crystal & symmetry & case & functional & remark & result \\
\hline
IrCuAl2 & P63mc & - & TM & - & heat of formation -0.46 eV atom⁻¹ \\
TaPd$_2$ & Cmcm, No. 63 & - & HSE06 & doubtful & lowest zone-centre optic mode frequency (negative when imaginary) 30.90 cm^-1 \\
CaSn$_2$ & P$\bar{3}$m1, No. 164 & [11$\bar{2}$0] axis strained uniaxially by +3% & optPBE-vdW & without LO-TO splitting & highest optical phonon frequency at Γ 151 cm^-1 \\
TiW & Cmm2 & - & HLE17 & - & DOS near E$_F$ (about ±0.2 eV) 1.471 states/eV per atom \\
In4NPAs2 & I-4 & - & SG4 & - & heat of formation -0.03 eV atom⁻¹ \\
KPtO$_6$I & P312, No. 149 & biaxially strained by +1.5% in the (11$\bar{2}$0) plane & r2SCAN & without LO-TO splitting & highest optical phonon frequency at Γ 664 cm^-1 \\
Ta$_2$Al$_3$Pb & Fmmm, No. 69 & - & r2SCAN+SOC & - & heat of formation 0.12 eV atom⁻¹ \\
CsMgAuSe2 & Cmme & - & r2SCAN+D4 & - & mean high-frequency relative permittivity 4.658; polarization-averaged long-wavelength refractive index 2.158 \\
Hg$_4$CdSe$_2$Te$_3$ & Imm2, No. 44 & same cell size and shape as Hg$_4$ZnSe$_2$Te$_3$ & PBEsol & - & calculated VBM–CBM gap 0.00 eV \\
In$_2$Al$_4$N$_5$P & P3m1, No. 156 & - & PET-OMat-S (machine-learned potential) & - & lowest zone-centre optic mode frequency (negative when imaginary) 50.66 cm^-1 \\
Sr$_4$PbTe$_5$ & I4/mmm, No. 139 & - & optB86b-vdW & doubtful: it includes the strain energy of another functional's geometry & heat of formation -1.51 eV atom⁻¹ \\
HgHfCl$_6$ & R$\bar{3}$, No. 148 & [0001] axis strained uniaxially by +4.5% & PBEsol & - & average volume per atom 25.4 Å^3/atom \\